First-principles data

formula; symmetry; system; functional; net spin within the atom's Voronoi cell [electrons]
monoclinic hafnium oxide; P2₁/c; niobium–hydrogen complex (Nb_Hf–Hᵢ), charge -1, spin 1/2, about C1 symmetry, nucleus: Hf with 7 O at 2.07 to 2.26 Å, 3.5 Å from the atom with the most spin; r2SCAN on HSE06 geometries; 0.005
4H-silicon carbide; -; complex formed by carbon-site chlorine and silicon-site vanadium, 4H polytype, charge +1, spin 3/2, on the quasi-cubic site of C and the quasi-cubic site of Si, about Cs symmetry, nucleus: C with 4 Si at 1.87 to 1.89 Å, 5.9 Å from the atom with the most spin; r2SCAN on HSE06 geometries; 0.027